crystal & symmetry & functional & result \\
\hline
MgZn2P2 & I-42d & r2SCAN+rVV10 & net spin moment 0.0 μB/atom \\
GaLiF4 & Cmmm & DFT-r2SCAN & formation energy from the elements -3.0 eV/atom \\
Sc2Ca2CAs2 & I4/mmm & DFT-r2SCAN & D_calc 3.76 g cm⁻³; E_coh 4.89 eV/atom; electronic DOS g(EF) 0.019 per eV per atom \\
WON & P21/c & DFT-r2SCAN & D_calc 11.73 g cm⁻³; energy relative to competing phases 126 meV atom⁻¹; E_coh 6.42 eV/atom; electronic DOS g(EF) 0.37 per eV per atom \\
LaB2N3 & Cmc21 & the RPA on formation and cohesion (on PBEsol's orbitals) & ACFDT-RPA formation energy -1.27 eV/atom \\
Sr3Fe3O8 & Cmmm & DFT-r2SCAN & max. atomic moment 3.42 μB; μ0M 0.00 T; magnitude of the spin polarisation P at the Fermi energy 0.0 %; lowest energy among non-FM spin configurations, referenced to FM -47 meV per magnetic atom \\
BeSrSi2N4 & R3 & DFT-r2SCAN & computed band gap 2.9 eV \\
Bi2GdLi2Na & P-3m1 & DFT-r2SCAN & net spin moment 0.0 μB/atom \\
BaCdSe2 & I4/mcm & r2SCANh & computed smallest valence-to-conduction band separation at the same k-point 2.51 eV; D_calc 6.05 g cm⁻³ \\
MnTcO3 & Pnma & r2SCAN+U+rVV10 & mean atomic volume 11 A^3/atom \\
Zn2Mg3Li2P4 & P-42m & r2SCANh & formation energy from the elements -0.7 eV/atom \\
InNi2Th2 & P4/mbm & DFT-PBEsol & computed band gap 0.0 eV \\
ordered Te3BrCl & P-1 & r2SCAN+D4 & formation energy from the elements -0.3 eV/atom \\
Au2CuRb3S3 & P21/m & r2SCAN+rVV10 & net spin moment 0.0 μB/atom \\
AlCu2Sr & R-3m & DFT-PBE & mean atomic volume 22 A^3/atom \\
SnBa2OS3 & Ama2 & r2SCAN+rVV10 & mean atomic volume 26 A^3/atom \\